Simulation summary

Compound & Case & Method & Remark & Result \\
\hline
reduced-density amorphous InGaZnO$_4$ (ρ = 4.75 g cm⁻³) & O atom (of a hydroxyl; neighbours Zn at 2.02 Å (which has 4 O), In at 2.09 Å (5 O); H at 0.982 Å; 0.98 Å from the defect) at interstitial H (charge -1; as a hydroxyl; nearest metals Zn at 2.4 Å, In at 2.6 Å, In at 2.6 Å, In at 2.9 Å and Zn at 3.2 Å) & HSE06 ΔSCF on r²SCAN geometries & a learned potential made the glass; it may ionize in a larger cell; metals trap two of the electrons, and in HSE06 such forms are almost never as stable as charge +1; without the cell's charged background, about 0.2 eV higher per unit of positive charge & core-level O 1s binding-energy shift (relative to its element's mean in the defect-free film) 1.05 eV \\
gaseous TaCl4(NHMe) & - & PBE0-D3(BJ) & - & shortest Ta-Cl distance (centre to ligand) 2.292 Å; longest Ta-Cl distance (centre to ligand) 2.331 Å; Ta-N distance (centre to ligand) 1.933 Å; intrinsic atomic orbital charge on the central Ta 1.39 e; Bader charge on the central Ta 2.64 e \\